First-principles data

We ran G0W0@ωB97X-D3(BJ)//ωB97X-D3(BJ) on gaseous Ge(dmae)2 (name: bis(2-dimethylaminoethoxo)germanium) and found that its ionisation energy of occupied level 19, counted from the highest, degenerate levels grouped is 19.0 eV. We ran G0W0@ωB97X-D3(BJ)//ωB97X-D3(BJ) on gaseous Nb(NMe2)5 (name: pentakis(dimethylamido)niobium) (remark: not checked against measurements) and found that its ionisation energy of occupied level 19, counted from the highest, degenerate levels grouped is 19.4 eV, its ionisation energy of occupied level 20, counted from the highest, degenerate levels grouped is 19.7 eV, its ionisation energy of occupied level 21, counted from the highest, degenerate levels grouped is 22.3 eV, its ionisation energy of occupied level 22, counted from the highest, degenerate levels grouped is 22.6 eV, its ionisation energy of occupied level 23, counted from the highest, degenerate levels grouped is 26.6 eV and its ionisation energy of occupied level 24, counted from the highest, degenerate levels grouped is 27.0 eV. We ran G0W0@ωB97X-D3(BJ)//ωB97X-D3(BJ) on gaseous POBr2 (name: dibromooxophosphorus) (remark: not checked against measurements) and found that its ionisation energy of occupied level 19, counted from the highest, degenerate levels grouped is 31.3 eV. We ran G0W0@ωB97X-D3(BJ)//ωB97X-D3(BJ) on gaseous Ru(MeCp) (name: (methylcyclopentadienyl)ruthenium) (remark: not checked against measurements) and found that its ionisation energy of occupied level 19, counted from the highest, degenerate levels grouped is 21.1 eV, its ionisation energy of occupied level 20, counted from the highest, degenerate levels grouped is 22.2 eV, its ionisation energy of occupied level 21, counted from the highest, degenerate levels grouped is 23.6 eV and its ionisation energy of occupied level 22, counted from the highest, degenerate levels grouped is 26.4 eV. We ran G0W0@ωB97X-D3(BJ)//ωB97X-D3(BJ) on gaseous AlMe(hfac) (name: (hexafluoroacetylacetonato)(methyl)aluminium) (remark: not checked against measurements) and found that its ionisation energy of occupied level 19, counted from the highest, degenerate levels grouped is 16.7 eV, its ionisation energy of occupied level 20, counted from the highest, degenerate levels grouped is 16.7 eV, its ionisation energy of occupied level 21, counted from the highest, degenerate levels grouped is 17.4 eV, its ionisation energy of occupied level 22, counted from the highest, degenerate levels grouped is 18.4 eV, its ionisation energy of occupied level 23, counted from the highest, degenerate levels grouped is 18.9 eV and its ionisation energy of occupied level 24, counted from the highest, degenerate levels grouped is 20.1 eV. When gaseous Hf(NMe2)2(OEt) (name: bis(dimethylamido)(ethoxo)hafnium) is calculated with G0W0@ωB97X-D3(BJ)//ωB97X-D3(BJ) (remark: not checked against measurements), the ionisation energy of occupied level 19, counted from the highest, degenerate levels grouped is 20.1 eV, the ionisation energy of occupied level 20, counted from the highest, degenerate levels grouped is 22.7 eV, the ionisation energy of occupied level 21, counted from the highest, degenerate levels grouped is 23.8 eV, the ionisation energy of occupied level 22, counted from the highest, degenerate levels grouped is 26.9 eV, the ionisation energy of occupied level 23, counted from the highest, degenerate levels grouped is 29.8 eV and the ionisation energy of occupied level 24, counted from the highest, degenerate levels grouped is 39.0 eV.